First-principles data

Q: What does r2SCAN+rVV10 give for the (12-32) surface of Cs8Ga27Sb19 (space group R3)?
A: The specific surface energy is 0.66 J m⁻².